Simulation summary

Formula & Space group & Theory & Bulk modulus [GPa] \\
\hline
V$_5$Ni$_2$Ru & P-4m2, tetragonal & r2SCAN & 228 \\